Relaxed structures from a DFT study of interstitial O near the interface of amorphous HfO2 on amorphous InGa3Zn2O8

They can include metastable forms and reference structures, such as a clean host or a free molecule. Learned potentials proposed many of the starting structures, and made any amorphous part.

A periodic cell (Ga30Hf40In10O160Zn20), relaxed in r2SCAN:
260
Lattice="11 0 0 0 11 0 0 0 25.96" pbc="T T T"
O 6.234 8.415 0.019
Ga 0.872 4.862 0.162
O 0.661 1.312 0.364
Ga 1.807 9.377 0.577
O 4.18 0.033 0.656
O 4.486 5.781 0.804
O 10.293 5.872 0.934
O 0.433 8.155 0.901
Zn 4.768 1.869 1.039
O 3.433 8.489 0.97
In 9.779 2.409 1.056
O 7.787 9.903 1.245
Zn 7.329 0.78 1.658
O 1.817 5.546 1.67
O 7.161 5.837 1.71
Zn 7.039 7.986 1.764
In 9.825 9.786 1.783
Zn 5.62 4.591 2.011
O 1.059 10.406 1.975
Ga 1.436 1.277 2.127
O 6.212 2.682 2.132
Ga 4.438 9.841 2.122
O 3.175 2.009 2.311
O 0.593 3.01 2.317
Ga 0.536 6.813 2.292
O 8.963 7.758 2.367
O 9.305 0.885 2.474
Ga 8.895 5.742 2.511
Zn 2.503 3.844 2.578
O 9.08 3.826 2.571
In 3.478 6.742 2.611
O 5.846 0.018 2.79
O 5.204 8.105 2.954
O 1.739 7.932 3.156
O 4.124 4.749 3.33
Zn 7.592 2.987 3.419
O 3.321 10.316 3.518
O 10.607 5.84 3.574
Ga 10.904 4.004 3.763
Ga 1.514 9.737 3.769
Zn 4.125 1.161 3.912
O 10.254 9.655 3.918
O 1.074 0.796 4.127
O 8.155 6.115 4.31
Ga 6.615 10.729 4.433
In 9.954 0.718 4.54
In 9.05 8.006 4.514
O 1.622 3.905 4.651
Ga 5.561 7.996 4.784
O 7.121 9.024 4.83
O 7.857 1.02 4.878
O 3.116 6.506 4.867
O 10.055 2.922 5.032
O 6.929 3.551 5.128
Ga 3.335 4.634 5.107
O 5.245 0.408 5.416
O 3.738 2.589 5.352
Ga 7.225 5.284 5.598
O 1.462 9.249 5.576
In 1.83 1.877 5.73
O 5.827 6.439 5.665
Ga 2.498 7.824 5.922
O 4.294 8.605 6.082
Ga 7.355 2.15 6.235
O 9.693 7.896 6.468
O 10.155 0.148 6.597
Zn 10.934 9.36 6.741
Ga 4.423 10.376 6.676
Ga 10.25 3.464 6.778
O 3.835 4.784 6.922
O 2.87 0.257 7.164
Zn 4.364 2.909 7.176
Zn 4.701 6.508 7.166
O 7.898 5.165 7.321
O 10.472 5.172 7.293
O 0.721 2.497 7.356
O 8.829 2.415 7.51
O 6.164 2.385 7.588
Ga 9.055 6.648 7.653
O 1.983 7.39 7.656
O 5.771 10.33 7.903
Zn 0.902 5.86 8.247
Ga 9.665 0.71 8.264
O 7.454 7.583 8.271
Ga 7.117 9.326 8.61
O 0.412 9.831 8.639
Ga 2.175 10.527 8.729
In 7.531 3.696 8.835
Zn 6.051 0.979 8.967
O 3.514 3.026 8.975
O 4.417 6.727 9.036
O 8.189 10.782 8.963
Zn 1.464 2.686 9.052
O 10.184 6.948 9.206
Ga 3.998 4.787 9.445
Ga 2.718 7.543 9.412
O 3.408 9.301 9.408
O 5.905 4.712 9.699
O 2.207 5.61 9.689
O 1.948 0.89 9.906
Ga 10.76 8.647 9.935
O 10.05 1.22 10.046
O 7.187 2.082 10.146
In 6.341 6.77 10.073
O 6.374 8.973 10.347
O 4.83 0.608 10.372
O 8.775 4.264 10.517
O 1.319 7.963 10.643
Ga 9.507 5.961 10.728
Ga 4.718 9.838 10.712
O 1.073 3.294 10.771
Ga 8.362 0.783 10.858
In 3.492 2.046 10.935
O 8.141 7.057 11.099
O 9.652 9.485 11.112
Zn 0.571 0.469 11.185
O 3.664 4.233 11.354
Ga 1.794 4.921 11.498
Zn 7.307 3.346 11.721
O 10.918 5.464 11.73
Ga 7.982 8.906 11.735
O 5.25 6.696 11.871
In 10.306 3.121 12.007
O 7.437 10.745 12.113
O 8.522 1.961 12.441
O 4.31 9.363 12.389
O 1.196 10.007 12.378
Ga 4.897 5.06 12.488
Ga 1.285 8.144 12.564
O 3.166 1.338 12.826
O 2.133 6.425 12.804
O 0.244 1.416 12.92
O 6.093 3.806 13.041
O 1.401 3.949 13.249
Zn 5.613 8.137 13.192
O 10.654 7.59 13.443
O 7.517 8.32 13.387
Zn 3.041 10.378 13.397
Zn 10.646 10.49 13.458
O 9.715 4.208 13.759
Hf 0.175 5.626 13.87
Hf 7.473 0.768 14
Hf 1.882 2.231 14.039
O 4.258 5.174 14.233
O 2.206 8.51 14.277
Zn 9.025 7.829 14.471
O 9.008 10.676 14.544
Hf 3.202 6.823 14.764
O 5.783 1.816 14.87
O 4.979 7.788 14.987
Hf 5.362 3.75 15.165
O 6.262 10.414 15.218
O 8.594 2.101 15.269
O 1.622 5.627 15.323
O 0.36 10.471 15.265
O 3.087 10.84 15.327
O 3.247 2.91 15.472
O 7.096 4.851 15.614
O 10.047 5.909 15.617
O 0.739 1.965 15.713
Hf 8.963 4.113 15.712
Hf 10.037 0.82 16.046
O 8.102 7.867 16.131
Hf 4.787 0.505 16.202
Hf 1.645 9.341 16.158
Hf 6.244 8.671 16.362
O 2.728 7.494 16.687
O 0.034 8.041 16.823
O 10.995 3.992 16.983
Hf 0.663 6.103 17.047
Hf 1.928 2.933 17.146
O 5.327 3.944 17.181
O 4.791 9.715 17.425
O 9.916 10.358 17.511
O 5.547 7.138 17.624
O 6.075 1.119 17.68
O 8.472 4.238 17.698
O 3.556 1.722 17.824
O 9.637 1.816 17.834
Hf 6.821 5.489 17.845
Hf 9.138 8.433 17.805
O 2.233 9.982 17.922
O 2.185 4.777 18.003
O 7.372 9.507 18.03
Hf 3.719 8.032 18.431
O 1.12 1.685 18.585
O 8.24 6.75 18.706
Hf 5.298 2.72 18.831
Hf 10.11 3.607 18.845
O 10.789 5.713 18.899
O 1.733 7.506 19.101
Hf 10.206 0.416 19.199
Hf 2.748 0.416 19.299
Hf 6.594 10.953 19.307
O 6.196 4.614 19.527
O 3.893 6.33 19.623
O 10.136 8.35 19.601
O 7.002 2.033 19.834
Hf 1.828 5.585 19.908
O 4.706 0.89 19.991
O 3.544 9.382 20.042
O 8.501 10.774 20.131
O 0.857 10.687 20.165
O 0.797 3.855 20.3
O 8.931 4.461 20.285
O 9.941 2.039 20.425
O 4.197 3.385 20.438
Hf 9.467 6.437 20.452
Hf 0.93 8.703 20.557
O 6.245 9.759 20.968
O 2.412 1.515 21.13
Hf 4.758 5.277 21.179
Hf 7.606 3.282 21.272
O 0.409 6.708 21.315
O 8.095 7.649 21.356
Hf 0.622 2.258 21.493
O 2.704 5.572 21.744
Hf 8.185 9.601 21.817
Hf 4.463 9.027 21.867
Hf 4.23 1.968 22.01
O 6.636 4.891 22.047
O 5.318 7.148 21.999
O 10.335 9.413 21.973
O 2.341 8.409 22.098
O 6.235 2.132 22.523
O 9.117 5.692 22.533
O 4.295 10.939 22.542
O 8.714 2.768 22.908
O 4.239 3.937 22.916
Hf 7.23 6.674 22.972
O 0.531 3.45 23.102
Hf 1.672 6.749 23.063
O 0.459 0.927 23.226
O 7.131 8.731 23.45
O 8.711 10.731 23.487
Hf 9.707 4.295 23.808
Hf 10.738 10.136 23.765
O 3.189 1.689 24.015
O 0.426 8.193 24.001
O 4.249 8.891 24.04
Hf 7.096 2.218 24.41
O 3.1 6.325 24.436
O 0.314 5.773 24.488
O 5.774 5.962 24.515
Hf 3.934 10.831 24.564
O 6.098 0.306 24.744
Hf 1.304 2.164 24.652
Hf 4.157 4.475 24.779
O 8.419 6.764 24.785
O 8.048 3.975 24.999
O 1.902 10.282 24.952
Hf 7.519 9.912 25.099
O 5.431 3.007 25.434
Hf 10.213 7.349 25.374
Hf 4.592 7.45 25.421
O 10.697 3.491 25.509
O 2.352 3.806 25.515
O 9.65 9.425 25.466
Zn 7.25 5.513 25.8
O 8.233 1.344 25.899

A periodic cell (Ga60Hf80In20O321Zn40), relaxed in HSE06:
521
Lattice="11 11 0 -11 11 0 0 0 25.96" pbc="T T T"
O -4.75 8.403 0.008
O 6.27 8.392 0.011
Ga 0.854 4.85 0.16
Ga 0.852 15.853 0.173
O 0.632 1.341 0.397
O 0.634 12.349 0.395
Ga -9.212 9.366 0.563
Ga 1.797 9.361 0.558
O 4.504 5.753 0.731
O -6.725 10.989 0.663
O 4.288 10.995 0.662
O 4.487 16.754 0.735
O 0.484 8.09 0.838
O 0.503 19.071 0.826
O -0.735 5.844 0.928
O -7.577 8.464 0.914
O 3.436 8.465 0.911
O -0.748 16.844 0.943
Zn -6.25 12.891 0.987
Zn 4.755 12.899 0.989
In -1.25 2.441 1.104
In -1.256 13.441 1.105
O -3.305 9.969 1.291
O 7.698 9.978 1.293
O 1.819 5.51 1.647
O -3.832 5.853 1.698
Zn -3.721 11.852 1.681
Zn 7.28 11.862 1.687
O 1.804 16.512 1.665
O -3.826 16.856 1.694
Zn -3.946 7.968 1.772
Zn 7.077 7.971 1.782
In -1.233 9.806 1.815
In 9.767 9.816 1.838
O 1.031 10.374 1.941
O -9.984 10.365 1.957
Ga -6.52 9.777 2.095
Ga 4.491 9.779 2.094
Ga -9.606 12.284 2.147
Ga 1.398 12.296 2.141
O -4.787 13.611 2.121
O 6.207 13.632 2.138
Zn -5.298 15.575 2.085
Zn 5.682 15.592 2.076
Ga 0.511 6.772 2.249
O -7.859 13.023 2.19
O 3.146 13.037 2.189
O -2.007 7.779 2.333
Ga 0.481 17.772 2.261
O -1.973 18.804 2.344
O 0.584 3.023 2.393
O 0.58 14.028 2.402
O -2.097 3.736 2.546
Ga -2.115 5.626 2.519
In 3.468 6.763 2.453
O -1.665 11.855 2.465
O 9.341 11.861 2.477
Ga -2.121 16.604 2.525
In 3.44 17.774 2.45
O -2.113 14.719 2.556
Zn 2.604 3.845 2.688
Zn 2.608 14.853 2.703
O -5.802 8.08 2.86
O 5.213 8.079 2.869
O -5.246 11.052 2.983
O 5.762 11.063 2.98
O 1.724 7.845 3.136
O 1.69 18.844 3.151
O 4.209 4.906 3.361
O 4.209 15.929 3.377
O -0.412 5.802 3.532
O -7.682 10.166 3.474
O 3.328 10.178 3.465
Zn -3.467 13.851 3.613
Zn 7.54 13.892 3.607
O -0.43 16.786 3.551
Ga -9.512 9.647 3.743
Ga 1.499 9.657 3.708
Zn -6.97 12.008 3.713
Zn 4.04 12.018 3.707
Ga 0.145 4.075 3.873
Ga 0.152 15.067 3.897
O -0.728 9.634 3.954
O -0.718 20.647 3.999
O 1.158 11.749 4.071
O -9.842 11.751 4.092
O -2.818 6.048 4.29
O -2.863 17.079 4.255
In -1.973 7.959 4.479
Ga -4.268 10.65 4.461
Ga 6.744 10.669 4.459
In -0.928 11.78 4.49
In 10.076 11.796 4.509
In -1.953 18.954 4.502
O 1.878 4.271 4.561
O 7.107 8.907 4.642
O 1.886 15.281 4.569
Ga -5.578 7.878 4.71
Ga 5.485 7.882 4.713
O -3.924 8.884 4.672
O 3.472 6.879 4.895
O -2.989 11.966 4.934
O 8.011 11.996 4.927
O 3.461 17.921 4.89
O -0.757 2.971 5.029
O -0.747 13.944 5.04
O -4.474 14.593 5.023
O 6.594 14.576 5.091
Ga 3.443 5.039 5.155
Ga 3.436 16.08 5.168
O 3.674 12.949 5.293
O -7.329 12.952 5.293
Ga -3.783 16.179 5.525
Ga -3.786 5.2 5.551
O 1.572 9.294 5.558
O 1.601 20.302 5.603
O -5.109 6.441 5.716
O 5.92 6.448 5.748
O -5.13 11.229 5.977
O 5.867 11.249 5.968
In -9.105 12.231 6.031
In 1.882 12.236 6.009
Ga 2.726 8.033 6.085
Zn -5.937 13.903 6.164
Zn 5.033 13.943 6.17
Ga 2.761 19.039 6.152
O -6.424 8.699 6.343
O 4.525 8.738 6.28
O -1.289 7.906 6.436
O -1.225 18.824 6.443
O -0.216 11.302 6.536
O -0.222 0.319 6.573
Zn -0.015 9.32 6.67
Ga 7.405 12.186 6.727
Zn -0.002 20.306 6.71
Ga -0.538 3.443 6.783
O 4.073 4.543 6.841
Ga -3.546 12.079 6.768
Ga -0.564 14.36 6.81
O 4.039 15.554 6.852
Ga -6.256 10.381 7.119
Ga 4.715 10.41 7.092
O -2.807 15.945 7.082
O 1.033 2.628 7.321
O -3.054 5.208 7.269
O -0.444 5.185 7.261
O -0.273 16.096 7.277
Zn -5.328 7.242 7.413
Zn 5.387 7.22 7.382
O -7.971 11.001 7.396
O 2.991 10.993 7.369
O 1.024 13.566 7.351
Ga -1.668 17.416 7.544
O -1.907 2.407 7.561
Ga -1.879 6.63 7.616
O -4.676 13.313 7.555
O -1.901 13.277 7.583
O 6.3 13.387 7.567
O 2.08 7.436 7.704
O 7.115 8.183 7.718
O 2.101 18.421 7.743
O -2.685 10.738 7.783
O 8.259 10.905 7.804
O -3.587 7.654 8.236
Ga -1.072 11.619 8.2
Ga 9.885 11.744 8.174
Zn 0.934 5.918 8.266
Zn 1.041 16.859 8.344
O -3.341 18.064 8.451
O -5.212 10.412 8.612
O 5.694 10.544 8.63
In -3.317 3.639 8.679
O 0.402 9.809 8.659
In -3.303 14.592 8.651
O 0.449 20.758 8.657
Ga 4.207 4.646 8.781
Ga 4.217 15.679 8.798
O -6.418 6.677 8.9
Ga -3.549 9.418 8.859
Ga 7.388 9.62 8.875
Ga -8.788 10.327 8.91
Ga 2.198 10.329 8.894
Zn 1.769 2.643 9.024
O 4.546 6.637 8.956
Zn 1.8 13.625 9.034
O -0.795 6.905 9.209
Zn -5.517 12.542 9.184
Zn 5.456 12.571 9.206
O -7.238 13.862 9.151
O 3.787 13.874 9.171
O -0.681 17.827 9.22
Ga 2.848 7.392 9.465
O -4.98 15.601 9.538
Ga 2.9 18.409 9.485
O 2.359 5.465 9.593
O -7.511 9.197 9.602
O 3.467 9.178 9.573
O 6.015 15.646 9.594
O 2.456 16.461 9.657
Ga -0.274 8.697 10.019
O 8.94 9.29 10.043
O -9.05 11.769 9.976
O 1.986 11.756 9.989
O -1.072 11.979 10.032
O 9.908 12.007 10.013
Ga -0.264 19.65 9.979
O -2.046 9.327 10.132
O -3.798 13.044 10.077
O 7.184 13.081 10.081
In 6.363 6.588 10.229
In -4.668 6.656 10.205
O -2.124 4.171 10.442
O 6.432 8.836 10.409
O -2.134 15.174 10.417
O -4.561 8.845 10.487
O 1.344 7.837 10.605
O 1.383 18.841 10.621
Ga -1.434 5.874 10.68
Ga -6.112 9.91 10.691
Ga 4.864 9.907 10.673
Ga -1.417 16.866 10.68
O 1.127 3.149 10.761
O -6.158 11.729 10.787
O 1.15 14.138 10.77
O 4.877 11.726 10.856
Ga -2.667 11.938 11.01
Ga 8.317 11.973 11.004
Zn -10.532 11.416 11.115
Zn 0.504 11.446 11.143
O -2.841 6.865 11.173
In -7.695 12.995 11.209
In 3.331 12.985 11.238
O -2.809 17.853 11.23
Ga 1.845 4.809 11.396
Zn -3.747 14.468 11.548
Ga 1.869 15.783 11.451
Ga 7.973 8.807 11.631
Zn 7.253 14.499 11.561
O 3.537 4.024 11.681
O -0.016 5.329 11.694
Ga -3.036 8.816 11.684
O 3.557 14.995 11.744
O -0.01 16.304 11.706
O 0.053 20.576 11.831
O -5.908 6.678 11.881
O 5.127 6.655 11.888
O 0.098 9.597 11.857
In -0.701 3.148 12.04
In -0.703 14.147 12.041
O -3.289 10.694 12.21
O 7.724 10.689 12.163
O -6.439 9.395 12.403
O 4.527 9.35 12.371
Ga 4.729 5.043 12.539
Ga 1.143 8.034 12.5
O -2.615 13.11 12.49
O 8.371 13.114 12.499
Ga 4.749 16.06 12.544
Ga 1.14 19.032 12.495
O -0.005 1.28 12.8
O 2.121 6.318 12.821
O -0.004 12.289 12.821
O 2.117 17.309 12.838
O -8.179 11.945 12.926
O 2.807 11.925 12.939
O -4.772 15.093 12.97
O 6.255 15.132 12.991
Zn -5.29 8.063 13.2
Zn 5.718 8.063 13.19
O 1.279 3.707 13.341
O 7.613 8.294 13.341
O 1.288 14.711 13.348
O -0.394 7.402 13.415
O -3.384 8.247 13.368
O -0.391 18.401 13.421
Zn -0.604 10.418 13.47
Zn 10.385 10.412 13.453
Zn -7.538 10.22 13.631
Zn 3.473 10.207 13.625
O -1.282 4.199 13.816
O -1.28 15.194 13.821
Hf 0.265 5.516 13.876
Hf 0.261 16.516 13.884
O 2.119 19.616 14.048
Hf 1.561 1.922 14.105
O 2.119 8.611 14.058
Hf -3.576 11.795 14.091
Hf 7.421 11.8 14.076
Hf 1.566 12.927 14.115
O 4.31 5.233 14.38
O 4.318 16.243 14.389
Zn -2.067 7.46 14.534
Zn -2.077 18.487 14.502
Hf 3.192 6.921 14.712
O -2.063 10.68 14.73
O 8.931 10.686 14.715
O -5.263 13.015 14.717
O 5.736 13.022 14.709
Hf 3.188 17.921 14.713
O -6.071 7.936 14.973
O 4.934 7.934 14.963
O -10.458 10.797 15.048
Hf -5.247 15.006 15.046
O 0.546 10.795 15.065
Hf 5.756 15.012 15.053
O -4.86 10.61 15.275
O 6.135 10.614 15.264
O -2.522 13.127 15.337
O 8.47 13.128 15.331
O 1.672 5.678 15.369
O 1.673 16.675 15.376
O -7.692 10.572 15.53
O 3.317 10.567 15.527
O -7.974 13.422 15.5
O 3.032 13.427 15.506
O -3.657 5.05 15.61
O -0.911 5.939 15.619
O -3.663 16.048 15.596
O -0.912 16.939 15.624
O 0.394 2.196 15.756
Hf -1.85 4.078 15.815
O 0.402 13.192 15.765
Hf -1.854 15.082 15.814
Hf -1.053 11.843 16.111
Hf 9.943 11.844 16.101
Hf -6.391 11.976 16.116
Hf 4.609 11.981 16.11
O -3.031 18.902 16.136
O -3.032 7.89 16.158
Hf -9.422 9.456 16.153
Hf 1.586 9.452 16.155
Hf -4.827 8.848 16.434
Hf 6.173 8.853 16.428
O 2.721 7.675 16.6
O 2.715 18.681 16.599
O 0.007 8.104 16.714
O 0.006 19.104 16.709
O -5.581 14.935 17.031
O 5.422 14.937 17.039
Hf 1.83 2.981 17.15
O -0.036 4.111 17.065
Hf 0.686 6.195 17.084
O -0.038 15.109 17.067
Hf 0.683 17.195 17.083
Hf 1.831 13.982 17.157
O 5.494 7.171 17.546
O -0.894 10.377 17.504
O 10.111 10.376 17.489
O -5.506 7.17 17.557
O -5.052 12.194 17.616
O 5.944 12.192 17.614
O -2.546 4.264 17.727
Hf -1.86 8.485 17.747
O -2.553 15.264 17.722
Hf -1.861 19.484 17.735
Hf -4.144 5.602 17.816
Hf -4.149 16.602 17.809
O -1.47 1.826 17.878
O -6.056 9.694 17.922
O -3.511 9.678 17.909
O 4.951 9.689 17.928
O 7.492 9.681 17.9
O -8.845 10.089 17.892
O 2.163 10.089 17.892
O -1.471 12.828 17.886
O -7.498 12.87 17.886
O 3.498 12.87 17.89
O 2.18 4.82 18.011
O 2.178 15.821 18.014
Hf -7.31 8.066 18.437
Hf 3.693 8.064 18.438
O 1.056 1.768 18.551
O 1.052 12.767 18.558
O -2.754 6.833 18.686
O -2.756 17.836 18.672
Hf -5.722 13.824 18.805
Hf 5.275 13.822 18.806
Hf -0.935 3.637 18.909
O -0.239 5.753 18.918
Hf -0.941 14.641 18.908
O -0.242 16.756 18.915
O 1.664 7.503 18.989
O 1.663 18.505 18.988
Hf -4.594 10.924 19.215
Hf 6.403 10.921 19.213
Hf 10.072 11.407 19.244
Hf -0.925 11.413 19.254
Hf -8.325 11.492 19.312
Hf 2.672 11.492 19.316
O -4.913 15.741 19.427
O 6.098 15.733 19.437
O -0.863 19.429 19.541
O -0.862 8.421 19.55
O 3.838 6.43 19.664
O 3.836 17.43 19.666
O -4.088 13.083 19.803
O 6.91 13.079 19.802
Hf 1.78 5.611 19.921
Hf 1.778 16.616 19.92
O -6.373 11.924 19.984
O 4.623 11.924 19.986
O -7.737 9.405 20.089
O 3.265 9.403 20.091
O -2.639 10.798 20.113
O 8.36 10.794 20.108
O -10.223 10.777 20.169
O 0.78 10.771 20.169
O 0.739 3.884 20.325
O -2.127 4.512 20.287
O 0.732 14.891 20.324
O -2.138 15.518 20.275
O -1.114 2.062 20.444
O -6.808 14.433 20.436
O 4.192 14.434 20.437
Hf -1.541 17.5 20.442
Hf -1.539 6.497 20.45
Hf 0.968 8.76 20.51
O -1.123 13.07 20.456
Hf 0.966 19.764 20.508
O -4.863 9.743 20.923
O 6.138 9.746 20.929
O -8.631 12.587 21.128
O 2.36 12.595 21.132
Hf 4.731 5.318 21.182
Hf 4.727 16.32 21.185
O 0.409 6.784 21.272
O -2.943 7.684 21.326
Hf -3.414 14.268 21.279
Hf 7.572 14.275 21.273
O 0.405 17.79 21.268
O -2.945 18.686 21.318
Hf 0.568 2.268 21.524
Hf 0.561 13.285 21.534
O 2.656 5.595 21.746
O 2.651 16.594 21.746
Hf -2.904 9.627 21.8
Hf 8.099 9.629 21.8
Hf -6.63 9.048 21.867
Hf 4.371 9.049 21.868
O -0.734 9.472 21.93
O -0.737 20.473 21.927
O -4.38 4.918 21.99
O -5.722 7.182 22.008
O 5.282 7.182 22.004
Hf -6.79 13.002 21.999
Hf 4.203 13.004 22
O -4.375 15.912 21.983
O 2.279 8.438 22.145
O 2.276 19.438 22.142
O -1.88 5.728 22.502
O -6.762 10.962 22.529
O 4.231 10.964 22.53
O -4.781 13.15 22.509
O 6.212 13.155 22.509
O -1.876 16.723 22.483
O -2.314 2.802 22.903
O -2.311 13.81 22.918
O -6.771 14.965 22.899
O 4.222 14.968 22.9
Hf -3.776 17.685 22.942
Hf -3.782 6.691 22.952
O 0.479 3.45 23.121
Hf 1.627 6.77 23.073
O 0.472 14.465 23.13
Hf 1.621 17.769 23.072
O 0.425 0.926 23.235
O 0.423 11.933 23.239
O -3.863 8.732 23.457
O 7.158 8.721 23.465
O -2.337 10.741 23.485
O 8.664 10.744 23.489
Hf -0.345 10.148 23.735
Hf -0.347 21.145 23.736
Hf -1.329 4.34 23.827
Hf -1.342 15.362 23.847
O 0.334 8.209 23.973
O -6.752 8.922 24.016
O 4.263 8.926 24.017
O -7.839 12.704 24.019
O 3.16 12.71 24.024
O 0.325 19.206 23.967
O 3.089 6.361 24.41
Hf -3.907 13.221 24.409
Hf 7.092 13.225 24.405
O 3.086 17.358 24.406
O 0.292 5.788 24.493
O -5.232 5.973 24.469
O 5.773 5.973 24.459
O 0.294 16.791 24.505
Hf -7.078 10.858 24.562
Hf 3.923 10.862 24.563
Hf 1.268 2.164 24.672
O -4.923 11.32 24.706
O 6.083 11.322 24.7
Hf 1.265 13.177 24.674
O -2.558 17.657 24.734
Hf 4.131 4.489 24.775
O -2.58 6.707 24.751
Hf 4.128 15.489 24.777
O -2.983 3.982 24.986
O -9.082 10.308 24.971
O 1.926 10.304 24.968
O -2.99 14.971 25.006
Hf -3.515 9.938 25.127
Hf 7.488 9.939 25.13
Hf -0.82 7.358 25.386
Hf -6.394 7.459 25.362
Hf 4.619 7.46 25.36
O -5.593 14.015 25.402
O 5.413 14.02 25.403
Hf -0.82 18.361 25.392
O -0.338 3.491 25.518
O 2.318 3.82 25.458
O -1.402 9.425 25.497
O -0.342 14.498 25.528
O 2.317 14.826 25.467
O -1.404 20.419 25.5
Zn -3.785 5.517 25.791
Zn -3.795 16.516 25.79
O -2.783 12.341 25.886
O 8.213 12.357 25.896
